First-principles data

compound & space group & system & theory & work function [eV] \\
\hline
Nb-W compound NbW & #65 & (100) surface, 6.4 Å thick film & GGA-PBEsol & 3.96 \\